First-principles data

With non-spin-polarized r2SCAN+rVV10//rev-vdW-DF2, we obtain for the reaction Mo(NH2)(OH)* + H* → Mo(NH2)* + H2O* on β-Mo2N(001) (remark: the same calculation in rev-vdW-DF2 missed its lab check; these minima needn't be the lowest) a ΔE‡_fwd relative to the local minimum adjoining the TS on the reactant side of 1.426 eV and a barrier of the reverse reaction from the nearest minimum on the product side of the transition state of 0.573 eV.

Calculations on the reaction Ru(dmbd)(CO)* → Ru(dmbd)* + CO* on Ru(0001) (dmbd: 2,3-dimethylbutadiene) with non-spin-polarized r2SCAN+rVV10//rev-vdW-DF2 in VASP (remark: the same calculation in rev-vdW-DF2 missed its lab check; these minima needn't be the lowest) yield a ΔE‡_fwd relative to the local minimum adjoining the TS on the reactant side of 0.078 eV and a barrier of the reverse reaction from the nearest minimum on the product side of the transition state of 0.004 eV.

Calculations on the reaction CH2OH* → CH2* + OH* on IrAl(110) with non-spin-polarized r2SCAN+rVV10//rev-vdW-DF2 in VASP (remark: the same calculation in rev-vdW-DF2 missed its lab check; these minima needn't be the lowest) yield a ΔE‡_fwd relative to the local minimum adjoining the TS on the reactant side of 0.400 eV and a barrier of the reverse reaction from the nearest minimum on the product side of the transition state of 0.481 eV.

Calculations on the reaction CC(C)O* → CCO* + C* on Mo(110) with non-spin-polarized r2SCAN+rVV10//rev-vdW-DF2 in VASP (remark: the same calculation in rev-vdW-DF2 missed its lab check; these minima needn't be the lowest) yield a ΔE‡_fwd relative to the local minimum adjoining the TS on the reactant side of 0.299 eV and a barrier of the reverse reaction from the nearest minimum on the product side of the transition state of 1.213 eV.

With non-spin-polarized r2SCAN+rVV10//rev-vdW-DF2, we obtain for the elementary step CH₂C(C)O* + * → CHC(C)O* + H* on Rh(211) (remark: the same calculation in rev-vdW-DF2 missed its lab check; these minima needn't be the lowest) a ΔE‡_fwd relative to the local minimum adjoining the TS on the reactant side of 0.264 eV and a barrier of the reverse reaction from the nearest minimum on the product side of the transition state of 0.685 eV.

With non-spin-polarized r2SCAN+rVV10//rev-vdW-DF2, we obtain for the surface reaction CH₃CHNCH₃(a) → CH₃CNCH₃(a) + H(a) over RuAl(100) (remark: the same calculation in rev-vdW-DF2 missed its lab check; these minima needn't be the lowest) a ΔE‡_fwd relative to the local minimum adjoining the TS on the reactant side of 0.457 eV and a barrier of the reverse reaction from the nearest minimum on the product side of the transition state of 0.457 eV.

Calculations on the reaction cyclo[CH(SiI3)CHCHCHCH]* → cyclo[CH(SiI2)CHCHCHCH]* + I* on CsCl-type RuSi(110) with non-spin-polarized r2SCAN+rVV10//rev-vdW-DF2 in VASP (remark: the same calculation in rev-vdW-DF2 missed its lab check; these minima needn't be the lowest) yield a ΔE‡_fwd relative to the local minimum adjoining the TS on the reactant side of 0.084 eV and a barrier of the reverse reaction from the nearest minimum on the product side of the transition state of 0.252 eV.

Calculations on the reaction cyclo[CH2CH2CH2CH2CH]* → cyclo[CH2CH2CH2CHCH]* + H* on MnP-type RhSi(011) with non-spin-polarized r2SCAN+rVV10//rev-vdW-DF2 in VASP (remark: the same calculation in rev-vdW-DF2 missed its lab check; these minima needn't be the lowest) yield a ΔE‡_fwd relative to the local minimum adjoining the TS on the reactant side of 1.198 eV and a barrier of the reverse reaction from the nearest minimum on the product side of the transition state of 0.294 eV.

Calculations on the reaction C2H5* → CH3* + CH2* on hexagonal MoSi2(10-11) with non-spin-polarized r2SCAN+rVV10//rev-vdW-DF2 in VASP (remark: the same calculation in rev-vdW-DF2 missed its lab check; these minima needn't be the lowest) yield a ΔE‡_fwd relative to the local minimum adjoining the TS on the reactant side of 2.185 eV and a barrier of the reverse reaction from the nearest minimum on the product side of the transition state of 1.478 eV.

With non-spin-polarized r2SCAN+rVV10//rev-vdW-DF2 in VASP, we obtain for the surface reaction CH₃CCH(a) → CH₃CC(a) + H(a) over NbSi₂(101̄2) (remark: the same calculation in rev-vdW-DF2 missed its lab check; these minima needn't be the lowest) a ΔE‡_fwd relative to the local minimum adjoining the TS on the reactant side of 0.956 eV and a barrier of the reverse reaction from the nearest minimum on the product side of the transition state of 0.492 eV.

Calculations on the surface reaction SiCl₂F(a) → SiCl₂(a) + F(a) over NiSi₂(111) with non-spin-polarized r2SCAN+rVV10//rev-vdW-DF2 (remark: the same calculation in rev-vdW-DF2 missed its lab check; these minima needn't be the lowest) yield a ΔE‡_fwd relative to the local minimum adjoining the TS on the reactant side of 0.481 eV and a barrier of the reverse reaction from the nearest minimum on the product side of the transition state of 0.686 eV.

With non-spin-polarized r2SCAN+rVV10//rev-vdW-DF2, we obtain for the reaction CH2NH2* → CHNH2* + H* on RhAl(110) (remark: the same calculation in rev-vdW-DF2 missed its lab check; these minima needn't be the lowest) a ΔE‡_fwd relative to the local minimum adjoining the TS on the reactant side of 0.568 eV and a barrier of the reverse reaction from the nearest minimum on the product side of the transition state of 0.426 eV.

With non-spin-polarized r2SCAN+rVV10//rev-vdW-DF2, we obtain for the reaction CH3CH* → CH2CH* + H* on δ-Ni2Si(100) (remark: the same calculation in rev-vdW-DF2 missed its lab check; these minima needn't be the lowest) a ΔE‡_fwd relative to the local minimum adjoining the TS on the reactant side of 0.241 eV and a barrier of the reverse reaction from the nearest minimum on the product side of the transition state of 0.466 eV.

Calculations on the reaction NH3* + Cl* → NH2* + HCl* on γ-TiAl(110) with non-spin-polarized r2SCAN+rVV10//rev-vdW-DF2 in VASP (remark: the same calculation in rev-vdW-DF2 missed its lab check; these minima needn't be the lowest) yield a ΔE‡_fwd relative to the local minimum adjoining the TS on the reactant side of 1.808 eV and a barrier of the reverse reaction from the nearest minimum on the product side of the transition state of 0.611 eV.

Calculations on the surface reaction CH₃CH₂CH₂CH(a) → CH₃CH₂CH₂C(a) + H(a) over CoSi(100) with non-spin-polarized r2SCAN+rVV10//rev-vdW-DF2 (remark: the same calculation in rev-vdW-DF2 missed its lab check; these minima needn't be the lowest) yield a ΔE‡_fwd relative to the local minimum adjoining the TS on the reactant side of 0.206 eV and a barrier of the reverse reaction from the nearest minimum on the product side of the transition state of 0.248 eV.

With non-spin-polarized r2SCAN+rVV10//rev-vdW-DF2 in VASP, we obtain for B–Cl bond scission of BCl* to B* + Cl* over Ir(111) (remark: the same calculation in rev-vdW-DF2 missed its lab check; these minima needn't be the lowest) a ΔE‡_fwd relative to the local minimum adjoining the TS on the reactant side of 1.204 eV and a barrier of the reverse reaction from the nearest minimum on the product side of the transition state of 0.492 eV.

Calculations on the reaction CHCC* → CH* + C2* on W(110) with non-spin-polarized r2SCAN+rVV10//rev-vdW-DF2 (remark: the same calculation in rev-vdW-DF2 missed its lab check; these minima needn't be the lowest) yield a ΔE‡_fwd relative to the local minimum adjoining the TS on the reactant side of 0.337 eV and a barrier of the reverse reaction from the nearest minimum on the product side of the transition state of 1.132 eV.

With non-spin-polarized r2SCAN+rVV10//rev-vdW-DF2 in VASP, we obtain for SiH₃SiH₂SiH₂* dissociation into SiH₂SiH₂* and SiH₃* on the PtSi(011) surface (remark: the same calculation in rev-vdW-DF2 missed its lab check; these minima needn't be the lowest) a ΔE‡_fwd relative to the local minimum adjoining the TS on the reactant side of 0.479 eV and a barrier of the reverse reaction from the nearest minimum on the product side of the transition state of 1.278 eV.

With non-spin-polarized r2SCAN+rVV10//rev-vdW-DF2, we obtain for the reaction cyclo[CH(SiCl2)CHCHCHCH]* → (Cp)* + SiCl2* on ZrSi2(021) (remark: the same calculation in rev-vdW-DF2 missed its lab check; these minima needn't be the lowest) a ΔE‡_fwd relative to the local minimum adjoining the TS on the reactant side of 0.007 eV and a barrier of the reverse reaction from the nearest minimum on the product side of the transition state of 0.296 eV.

With non-spin-polarized r2SCAN+rVV10//rev-vdW-DF2 in VASP, we obtain for the reaction SiCl3* → SiCl2* + Cl* on C49-TiSi2(021) (remark: the same calculation in rev-vdW-DF2 missed its lab check; these minima needn't be the lowest) a ΔE‡_fwd relative to the local minimum adjoining the TS on the reactant side of 0.042 eV and a barrier of the reverse reaction from the nearest minimum on the product side of the transition state of 0.325 eV.

With non-spin-polarized r2SCAN+rVV10//rev-vdW-DF2, we obtain for the reaction cyclo[CCHCHCHCHCH]* → cyclo[CCCHCHCHCH]* + H* on Al3Ti(110) (remark: the same calculation in rev-vdW-DF2 missed its lab check; these minima needn't be the lowest) a ΔE‡_fwd relative to the local minimum adjoining the TS on the reactant side of 0.907 eV and a barrier of the reverse reaction from the nearest minimum on the product side of the transition state of 0.602 eV.

Calculations on the reaction SiHI* → SiI* + H* on tetragonal WSi2(112) with non-spin-polarized r2SCAN+rVV10//rev-vdW-DF2 (remark: the same calculation in rev-vdW-DF2 missed its lab check; these minima needn't be the lowest) yield a ΔE‡_fwd relative to the local minimum adjoining the TS on the reactant side of 0.064 eV and a barrier of the reverse reaction from the nearest minimum on the product side of the transition state of 0.115 eV.

With non-spin-polarized r2SCAN+rVV10//rev-vdW-DF2 in VASP, we obtain for the reaction cyclo[C(CH3)CH2CH2CH2CH2]* → cyclo[C(CH3)CH2CH2CH2CH]* + H* on Al3Sc(111) (remark: the same calculation in rev-vdW-DF2 missed its lab check; these minima needn't be the lowest) a ΔE‡_fwd relative to the local minimum adjoining the TS on the reactant side of 0.557 eV and a barrier of the reverse reaction from the nearest minimum on the product side of the transition state of 0.686 eV.

With non-spin-polarized r2SCAN+rVV10//rev-vdW-DF2 in VASP, we obtain for the reaction CNH* → CN* + H* on NiSi(010) (remark: the same calculation in rev-vdW-DF2 missed its lab check; these minima needn't be the lowest) a ΔE‡_fwd relative to the local minimum adjoining the TS on the reactant side of 0.844 eV and a barrier of the reverse reaction from the nearest minimum on the product side of the transition state of 1.120 eV.

Calculations on SiF₂CH₃* dissociation into CH₃* and SiF₂* on the TaSi₂(101̄2) surface with non-spin-polarized r2SCAN+rVV10//rev-vdW-DF2 (remark: the same calculation in rev-vdW-DF2 missed its lab check; these minima needn't be the lowest) yield a ΔE‡_fwd relative to the local minimum adjoining the TS on the reactant side of 0.520 eV and a barrier of the reverse reaction from the nearest minimum on the product side of the transition state of 0.651 eV.

With non-spin-polarized r2SCAN+rVV10//rev-vdW-DF2 in VASP, we obtain for the reaction CHC* → CH* + C* on HfN(100) (remark: the same calculation in rev-vdW-DF2 missed its lab check; these minima needn't be the lowest) a ΔE‡_fwd relative to the local minimum adjoining the TS on the reactant side of 2.269 eV and a barrier of the reverse reaction from the nearest minimum on the product side of the transition state of 1.250 eV.